HSE06 gives the point defect Cd<sub>Na</sub> in Ti<sub>6</sub>Na<sub>2</sub>O<sub>13</sub> [C2/m] (sublattice concentration 1/4) a calculated widest gap near the Fermi level of 3.417 eV, a calculated gap between filled and empty levels of 1.299 eV, a net spin moment of the cell of 1 μB and a largest spin moment on one atom of 0.658 μB. In experiments on undoped Ti6Na2O13 (C2/m), the band gap is 3.5 eV (powder).